Calculated properties

crystal & symmetry & system & theory & remark & result \\
\hline
Fe7GaAl4 & P-3m1 & - & r2SCAN & - & net spin moment 1.39 Bohr magnetons per atom \\
(110) La6In2O surface & Fm-3m & - & the study of a molecule's splitting in DFT (r2SCAN, on a path from the gas that only a learned potential relaxed) & on (110) & activation barrier Ea for dissociative adsorption of H2(g) calculated with the r2SCAN functional 0 eV \\
Nd2PtGe3 & Pmm2 & - & r2SCAN & - & V/N 22.2 Å³ per atom \\
Sr7CaRh8Te8O48 & C2 & - & r2SCAN & - & formation enthalpy -1.62 eV per atom \\
BaB2Se6 & Cmce & - & r2SCAN, without spin-orbit coupling, over all directions & - & conduction-band effective mass 1.43 mₑ \\
Ir2GaSn2 & P6_3/mmc & - & r2SCAN & - & formation enthalpy -0.18 eV per atom \\
Zn2Ta2O7 & C2/m & atoms: as cut & DD-RSH-CAM & - & bandgap calculated with the DD-RSH-CAM functional 6.81 eV \\
NbIn31Sb32 & P-43m & - & r2SCAN+rVV10 & - & calculated energy gap 0.27 eV \\
(11-20) Lu3Pd4 surface & R-3 & - & r2SCAN+rVV10 & - & specific surface energy 1.65 J m⁻² \\
(01-12) L11 NiCu surface & - & - & r2SCAN & - & H adsorption energy (r2SCAN) -0.66 eV; S adsorption energy (r2SCAN) -1.957 eV; E_ads(H) − E_ads(S) (r2SCAN) 1.30 eV \\
(0001) CaAl2As2O7 surface & R-3c & - & r2SCAN & - & specific surface energy 0.84 J m⁻² \\
Eu2PdGe & Amm2 & - & r2SCAN+rVV10 & - & largest site-resolved magnetic moment 6.80 Bohr magnetons; saturation magnetisation μ_0M_s 1.62 T; Fermi-level spin polarization magnitude 62 %; energy advantage of parallel spin alignment over the best alternative arrangement 16 meV per magnetic atom \\